DFT results

Formula & System & Method & Remark & ¹⁷O QCC (C_Q) [MHz] & Quadrupole asymmetry parameter η \\
\hline
amorphous In-Ga-Zn-O (In:Ga:Zn = 2:2:1) & O atom (bonded to 3 In and 1 Zn at 1.93 to 2.27 Å), defect-free, melt-quenched sample 3 & r2SCAN & such values missed their lab check; a learned potential made the glass & 1.50 & 0.40 \\